First-principles data

compound & space group & system & theory & remark & result \\
\hline
PdPb$_2$ (101) & No. 140 & 6.8 Å thick & DFT-LDA & doubtful & density of states within about 0.2 eV of the Fermi energy 0.694 states/eV per atom \\
Cs4Au6S5 & P31m & neutral Au vacancy, 30-atom cell & GGA-PBEsol & - & calculated maximum gap around the Fermi energy 2.057 eV; calculated gap between the highest occupied and lowest unoccupied levels 0.056 eV \\
Co$_2$Pt$_3$CuAl$_6$ & No. 25 & - & GGA-PBEsol & - & ΔH$_f$ -0.72 eV/atom \\
Sr$_3$As$_4$ & No. 43 & - & PBE+D3 & doubtful: it includes the strain energy of another functional's geometry & ΔH$_f$ -1.00 eV/atom \\